Q: What does PBEsol+DMFT give for iron boride (Fe3B2) in P4/mbm, No. 127?
A: The calculated band gap is 0.00 eV.

Task: estimate the DFT (PBEsol) result for the (001) surface of Ti2Sn in Cmcm (4.4 Å film).
Answer: surface energy 1.72 J/m2